Relaxed structures from a DFT study of BF3 adsorbed on hydroxylated wurtzite ZnO(0001), with 5.6 bridging OH per nm²

They can include metastable forms and reference structures, such as a clean host or a free molecule. Learned potentials proposed many of the starting structures, and made any amorphous part.

A slab (BF3H12O54Zn48), relaxed in r2SCAN+rVV10 with the first 54 atoms held:
118
Lattice="11.174 0 0 -5.587 9.677 0 0 0 29" pbc="T T F"
H 0.863 1.576 5
H 6.45 1.576 5
H 0.863 4.802 5
H 6.45 4.801 5
H 0.863 8.027 5
H 6.45 8.027 5
O 0.86 1.577 5.964
O 6.447 1.577 5.964
O 3.672 3.197 5.997
O 9.259 3.197 5.997
O 0.86 4.803 5.964
O 6.447 4.803 5.964
O -1.915 6.423 5.997
O 3.672 6.423 5.997
O 0.86 8.028 5.964
O 6.447 8.029 5.964
O -1.915 9.648 5.997
O 3.672 9.649 5.997
Zn 4.475 1.585 6.592
Zn 10.062 1.585 6.592
Zn 1.898 3.19 6.626
Zn 7.486 3.19 6.626
Zn -1.112 4.81 6.592
Zn 4.475 4.81 6.592
Zn -3.688 6.416 6.626
Zn 1.899 6.416 6.626
Zn -1.112 8.036 6.592
Zn 4.475 8.036 6.592
Zn -3.688 9.642 6.626
Zn 1.898 9.642 6.626
O 4.606 1.587 8.586
O 10.193 1.587 8.586
O 1.752 3.179 8.559
O 7.339 3.179 8.559
O -0.981 4.812 8.586
O 4.606 4.812 8.586
O 1.752 6.405 8.559
O 7.339 6.405 8.559
O -0.981 8.038 8.586
O 4.606 8.038 8.586
O -3.836 9.63 8.559
O 1.752 9.63 8.559
Zn 3.638 3.2 9.166
Zn 9.225 3.2 9.166
Zn -1.949 6.425 9.166
Zn 3.638 6.425 9.166
Zn -1.949 9.651 9.166
Zn 3.638 9.651 9.166
Zn 0.864 1.565 9.272
Zn 6.451 1.565 9.272
Zn 0.864 4.791 9.272
Zn 6.451 4.79 9.272
Zn 0.864 8.016 9.272
Zn 6.451 8.016 9.272
O 9.177 3.21 11.125
O -1.982 6.447 11.126
O 3.619 6.387 11.129
O 3.577 9.637 11.129
O -2.006 9.668 11.126
O 0.852 1.568 11.215
O 3.598 3.178 11.15
O 0.873 4.788 11.213
O 6.48 4.828 11.231
O 0.894 8.001 11.236
O 6.467 8.034 11.217
O 6.473 1.569 11.252
Zn 10.122 1.583 11.696
Zn -1.035 4.826 11.698
Zn 4.578 4.783 11.731
Zn 4.559 8.026 11.684
Zn -1.032 8.067 11.698
Zn 4.558 1.564 11.761
Zn 1.758 3.17 11.911
Zn 7.375 3.212 11.922
Zn 1.811 6.371 11.909
Zn 7.391 6.447 11.94
Zn -3.816 9.647 11.942
Zn 1.782 9.616 11.941
O 10.024 1.596 13.618
O -1.061 4.873 13.622
O 4.506 8.013 13.603
O -1.013 8.158 13.621
O 4.585 1.557 13.714
O 4.605 4.715 13.683
O 1.723 0 13.908
O 1.733 3.154 13.897
O 7.378 3.264 13.925
O 1.866 6.296 13.902
O -3.724 6.516 13.934
O 1.765 9.559 13.992
Zn 3.624 3.146 14.228
Zn 9.293 3.254 14.332
Zn 3.762 6.367 14.34
Zn -1.819 6.525 14.335
Zn 3.704 9.622 14.338
Zn 6.43 1.598 14.421
Zn 0.761 7.881 14.402
Zn 6.379 4.944 14.528
Zn -1.984 9.662 14.452
Zn 0.613 1.581 14.567
Zn 0.681 4.767 14.574
Zn 6.251 8.082 14.58
O -0.309 3.236 15.678
O -0.209 6.532 15.651
O 5.32 6.485 15.654
O 5.256 9.675 15.694
O 5.926 1.668 16.344
F 4.142 3.254 16.252
O -1.403 9.521 16.287
H 5.216 0.912 16.441
F 6.334 3.963 16.477
H -0.426 3.271 16.631
H 5.277 6.298 16.596
H -0.359 6.818 16.558
H 5.122 9.666 16.645
B 5.44 2.907 16.871
H -2.071 9.657 16.964
F 5.256 2.926 18.219

A slab (BF3H12O54Zn48), relaxed in r2SCAN+rVV10 with the first 54 atoms held:
118
Lattice="11.174 0 0 -5.587 9.677 0 0 0 29" pbc="T T F"
H 0.863 1.576 5
H 6.45 1.576 5
H 0.863 4.802 5
H 6.45 4.801 5
H 0.863 8.027 5
H 6.45 8.027 5
O 0.86 1.577 5.964
O 6.447 1.577 5.964
O 3.672 3.197 5.997
O 9.259 3.197 5.997
O 0.86 4.803 5.964
O 6.447 4.803 5.964
O -1.915 6.423 5.997
O 3.672 6.423 5.997
O 0.86 8.028 5.964
O 6.447 8.029 5.964
O -1.915 9.648 5.997
O 3.672 9.649 5.997
Zn 4.475 1.585 6.592
Zn 10.062 1.585 6.592
Zn 1.898 3.19 6.626
Zn 7.486 3.19 6.626
Zn -1.112 4.81 6.592
Zn 4.475 4.81 6.592
Zn -3.688 6.416 6.626
Zn 1.899 6.416 6.626
Zn -1.112 8.036 6.592
Zn 4.475 8.036 6.592
Zn -3.688 9.642 6.626
Zn 1.898 9.642 6.626
O 4.606 1.587 8.586
O 10.193 1.587 8.586
O 1.752 3.179 8.559
O 7.339 3.179 8.559
O -0.981 4.812 8.586
O 4.606 4.812 8.586
O 1.752 6.405 8.559
O 7.339 6.405 8.559
O -0.981 8.038 8.586
O 4.606 8.038 8.586
O -3.836 9.63 8.559
O 1.752 9.63 8.559
Zn 3.638 3.2 9.166
Zn 9.225 3.2 9.166
Zn -1.949 6.425 9.166
Zn 3.638 6.425 9.166
Zn -1.949 9.651 9.166
Zn 3.638 9.651 9.166
Zn 0.864 1.565 9.272
Zn 6.451 1.565 9.272
Zn 0.864 4.791 9.272
Zn 6.451 4.79 9.272
Zn 0.864 8.016 9.272
Zn 6.451 8.016 9.272
O 9.178 3.191 11.115
O -2 6.419 11.114
O 3.593 6.391 11.138
O 3.577 9.632 11.123
O -1.994 9.66 11.136
O 0.869 1.566 11.223
O 3.598 3.172 11.156
O 0.89 4.81 11.219
O 6.458 4.833 11.23
O 0.893 8.009 11.222
O 6.473 8.052 11.221
O 6.475 1.575 11.252
Zn 10.131 1.569 11.686
Zn -1.025 4.808 11.665
Zn 4.556 4.793 11.737
Zn -1.026 8.034 11.664
Zn 4.558 8.02 11.674
Zn 4.565 1.564 11.757
Zn 1.755 3.183 11.918
Zn 7.378 3.225 11.904
Zn 7.378 6.45 11.929
Zn 1.783 9.61 11.942
Zn 1.79 6.408 11.975
Zn -3.799 9.651 11.971
O 10.053 1.561 13.606
O -1.057 4.792 13.58
O -1.038 8.014 13.575
O 4.526 8.004 13.592
O 4.607 1.549 13.729
O 4.561 4.727 13.695
O 1.733 3.175 13.912
O 7.383 3.302 13.904
O -3.756 6.511 13.924
O 1.809 0.002 13.964
O 1.812 6.396 13.976
O 1.774 9.579 13.967
Zn 3.623 3.132 14.228
Zn 9.296 3.201 14.325
Zn -1.854 6.406 14.292
Zn 3.701 9.602 14.324
Zn 6.478 1.623 14.369
Zn 3.719 6.394 14.356
Zn -1.873 9.591 14.391
Zn 6.342 4.958 14.514
Zn 0.629 1.578 14.581
Zn 0.665 4.786 14.573
Zn 0.648 7.983 14.596
Zn 6.254 8.085 14.582
O -0.327 3.17 15.685
O -0.319 6.326 15.695
O 5.282 6.503 15.661
O 5.265 9.652 15.682
O -0.606 9.252 15.935
O 6.18 1.768 16.346
F 4.236 3.158 16.257
H 5.653 0.915 16.447
F 6.347 4.07 16.501
H -0.462 3.133 16.636
H -0.431 6.215 16.643
H 5.255 6.284 16.596
H -0.936 8.661 16.618
H 5.146 9.614 16.634
B 5.55 2.939 16.881
F 5.363 2.922 18.229
